DFT results

| crystal | system | method | remark | shortest bond from adsorbate O to surface Al [Å] | shortest hydrogen bond (O-H···F, from the adsorbate's H to the acceptor) [Å] | largest change in C-O bond length on adsorption [Å] | largest change in O-H bond length on adsorption [Å] | largest change in C-C bond length on adsorption [Å] |
|---|---|---|---|---|---|---|---|---|
| acetic acid adsorbed on fluorinated α-Al2O3(0001), with 5.1 terminal F and 5.1 bridging F per nm² | undissociated, 0.73 molecules/nm² | r2SCAN+rVV10 | a bond of the surface opens | 1.85 | 1.63 | -0.064 | 0.023 | -0.018 |